Computed values

crystal & space group & case & method & power conversion efficiency of the tandem solar cell [%] & J$_{sc}$,top [mA/cm²] & J$_{sc}$ of the Si subcell [mA/cm²] & V$_{oc}$ of the top cell [V] \\
\hline
In$_2$GaP$_3$ & Imm2 & thickness: 1500, lifetime: 10 & DEVSIM & 35.7 & 20.9 & 21.8 & 1.23 \\